formula, symmetry, system, theory, E_surf [J/m2]
Na2CeO3, C2/m, (10-1) surface plane, r²SCAN, 0.60